First-principles data

compound  space group  functional  formation energy [eV/atom]
ordered Ta0.5Nb0.5N  P-3m1  MACE-MPA-0 (machine-learned potential)  -1.02